ScZrN (space group P-6m2) | PBEsol | basal-plane ρλ 25.64 10⁻¹⁶ Ω m² | ρλ product along [001] 72.96 10⁻¹⁶ Ω m² | isotropic Poisson ratio (VRH) 0.271 | longitudinal wave speed cL in a polycrystal 6.365 km s⁻¹ | polycrystalline transverse sound velocity 3.567 km s⁻¹ | Debye temperature (elastic) 474.6 K